DFT results

monoclinic In₂Ge₂O₇, substitutional Mo on the In site, 1/6 substitution; PBEsol+U; total spin moment ms of the cell 2.926 Bohr magnetons; maximum local spin moment 2.323 Bohr magnetons
ordered Mg₀.₅Cd₀.₅S₀.₂₅Te₀.₇₅ [P1], substitutional Bi on the Te site (next to 3 Cd and 1 Mg), 1/12 substitution; HSE (remark: doubtful); calculated largest Eg near the Fermi energy 0.688 eV
MgHg₂Se₂S [P1]; optB88-vdW (remark: doubtful: it includes the strain energy of another functional's geometry); energy relative to the composition-weighted average of MgHg₂S₃ and MgHg₂Se₃ in their Cm forms -0.405 meV/atom
ordered Sn₀.₇₅Ge₀.₂₅O₂ [Pmmm]; r²SCAN; lattice parameter a 3.133 Å; cell parameter along the b axis 6.595 Å; unit cell dimension c 6.663 Å